First-principles data

Task: estimate the rev-vdW-DF2 result for the band of the symmetric Si-C stretch of CH3 bonded to Si (mixed with the symmetric Si-O stretch of O bonded to two Si; one mode per cell) at the reacting site before the step O-SiMe3* + MoO2Cl2 → O-MoO2Cl* + SiMe3Cl (earlier: SiMe3(NMe2) binds at O-H and loses NMe2 as HNMe2) on α-cristobalite SiO2(101) with 4.9 single silanols per nm² (1.6 nm² cell) (remark: such values missed their lab check in r2SCAN+rVV10; less sure, as it couples to atoms that were held).
Answer: harmonic frequency 579 cm⁻¹